Computed values

HISS run on h-boron nitride (P6_3/mmc, #194), substitutional Al impurity at the B site (AlB), net spin 0 μB at charge 0 and 1 μB at charge -1 (remark: one charge is never the lowest (negative U)) finished: mass-weighted lattice relaxation ΔQ between the 0 and -1 charge states = 5.28 amu^½ Å, maximum ionic displacement between the 0 and -1 charge states = 0.60 Å
ωB97M-V//r²SCAN+rVV10 run on bulk MgF2 (P42/mnm), etch reaction MgF2(s) + CH3SH(g) → MgF(SCH3)(g) + HF(g) (remark: only r2SCAN+rVV10 has a lab check's verdict) finished: overall reaction energy per removed atom = 4.87 eV
harmonic transition-state theory on rev-vdW-DF2 run on the reaction N(CH3)2* → CH3NCH2* + H* on Al-terminated θ-CuAl2(001) precovered with 13.7 O per nm², 1.46 nm² cell (remark: this method missed its lab check on clean surfaces' barriers; the surface itself rearranges; the layer rearranges into a lower form than its reference; the layer has a lower arrangement that the search missed; the barrier may be too high, as the path starts above the reactants' lowest state; counts from the reactant's rearranged layer; the top may be too high, as its layer is in a higher form than the reactant's; may include a further rebuilding of the surface) finished: log10(kf/s⁻¹) at 200 °C = -7.2, log10(kf/s⁻¹) at 300 °C = -3.6, log10(kf/s⁻¹) at 400 °C = -1.1
DFT (r2SCAN) run on monoclinic zirconium(IV) oxide (P2_1/c, #14), Ge–Mg complex (GeZr–MgZr), charge -2 finished: mean Bader charge on 2 O atoms at 3.3 Å from the defect centre = -1.31 e, net Bader charge of one oxygen atom located 3.9 Å from the centre of the defect = -1.33 e, net Bader charge of one oxygen atom located 4.0 Å from the centre of the defect = -1.34 e, net Bader charge of one oxygen atom located 4.2 Å from the centre of the defect = -1.37 e
DFT (r2SCAN) run on a-In–Ga–Zn–O with cation ratio In:Ga:Zn = 1:2:1, O atom (bonded to 1 Ga and 2 Zn; 2.95 Å from the defect) at an O vacancy holding one H (charge -1; as H on metal; the missing O was bonded to 1 In, 1 Ga and 1 Zn; nearest metals In at 1.6 Å, Zn at 1.9 Å, Ga at 2.1 Å, Ga at 3.1 Å and Ga at 3.3 Å) (remark: not checked against measurements; a learned potential made the glass; it may ionize in a larger cell; metals trap two of the electrons, and in HSE06 such forms are almost never as stable as charge +1; includes a lasting rearrangement of the glass; without the cell's charged background, about 0.2 eV higher per unit of positive charge; with the core hole its sign may differ) finished: initial-state O 1s core-level binding energy shift relative to the O average in the defect-free film = -0.21 eV, initial-state O 1s core-level binding energy shift relative to the same atom in the defect-free structure = 0.15 eV
r²SCAN+rVV10 run on pristine α-Al2O3(0001), W atom (in F4W; bonded to 4 F, and to 3 O of the surface) of the adsorbed product of the step WF5* → WF4* + F* (earlier: WF6 dissociates at its bond to F), coverage 0.73 per nm² (remark: the product may have lower forms) finished: min. W-F bond distance = 1.84 Å, W-F bond length (max) = 2.13 Å, distance from W to the nearest surface O atom = 1.73 Å, longest W–O(surf) bond length = 2.08 Å, vertical position with respect to the top non-H surface atom prior to adsorption = 1.4 Å
HSE06-D3(BJ) on r²SCAN+rVV10 geometries run on a bilayer of PtSSe (Se-Pt-S from the bottom) on PtSSe (S-Pt-Se from the bottom) in AbC AcB stacking, sites lettered from the bottom, anions in capitals (remark: not checked against measurements) finished: potential step (top vacuum minus bottom vacuum) = 77.1 mV
DFT (r2SCAN) run on amorphous Ga-Zn oxide (Ga:Zn = 1:1), 17 O atoms (those within 4 Å of the defect) at an O vacancy holding two H (charge 0; as two H on metals; the missing O was bonded to 2 Ga and 1 Zn; nearest metals Ga at 1.8 Å, Ga at 1.9 Å, Zn at 2.4 Å, Zn at 2.6 Å and Ga at 3.4 Å) (remark: not checked against measurements; a learned potential made the glass; includes a lasting rearrangement of the glass) finished: average O 1s XPS binding-energy shift (initial-state approximation, referenced to the same atoms without the defect) = 0.02 eV
DFT (r2SCAN) run on diamond (carbon), diffusion of C-site Se via C vacancies, path: the lowest for long-range travel, charge 0 (remark: depends on the cell's size; a rival form or path lies close; this method missed its lab check) finished: lowest eigenvalue of the saddle-point elastic dipole tensor relative to the orientation-averaged ground state (positive for lattice expansion) = -26.1 eV, intermediate principal value of the saddle-point elastic dipole tensor relative to the orientation-averaged ground state (positive = expansive) = 25.0 eV, largest principal value of the saddle-point elastic dipole tensor relative to the orientationally averaged ground-state dipole tensor (positive for lattice expansion) = 40.3 eV
r²SCAN+rVV10 run on fluorinated wurtzite ZnO(10-10), with 11.9 F per nm², O atom (bonded to Ru; one of 3 alike) of intact adsorbed RuO4, coverage 0.75 per nm² (remark: the surface is metastable, as it has a lower form) finished: bonded O–Ru distance = 1.67 Å, vertical position with respect to the top non-H surface atom prior to adsorption = 2.0 Å
LAK on r²SCAN geometries run on amorphous GaZnO_x (Ga/Zn = 1/2), Zn atom (neighbours O at 1.88 and 1.93 Å; H at 1.74 Å; nearest metal Ga at 2.55 Å; 1.55 Å from the defect) at an O vacancy holding one H (charge 0; as H on metal; the missing O was bonded to 2 Ga and 1 Zn; nearest metals Zn at 1.6 Å, Ga at 1.9 Å, Ga at 2.1 Å, Zn at 3.1 Å and Zn at 3.5 Å) (remark: a learned potential made the glass; this form is never the stable one in HSE06) finished: s-channel spin population in the atom's projector augmented-wave sphere = 0.011 electrons, p-electron spin moment of the atom within its PAW sphere = 0.051 electrons, d spin density integrated over the atom's PAW sphere = 0.025 electrons
DFT (PBEsol) run on isolated Cu adatom at the A-type step (square microfacet) of Hf(0001) finished: energy change for attachment to the step from the lower terrace, relative to the terrace site = -0.502 eV